Calculated properties

Q: What does scalar-relativistic LDA give for an isolated pair of neutral N and Ar atoms (lowest electronic state found, relative to the separate atoms) (remark: not checked against measurements)?
A: The pair interaction energy at an interatomic distance of 1.4 Å is 3.818 eV, the pair interaction energy at an interatomic distance of 1.5 Å is 2.851 eV, the pair interaction energy at an interatomic distance of 1.6 Å is 2.324 eV, the pair interaction energy at an interatomic distance of 1.8 Å is 1.958 eV, the pair interaction energy at an interatomic distance of 2 Å is 1.021 eV and the pair interaction energy at an interatomic distance of 2.2 Å is 0.418 eV.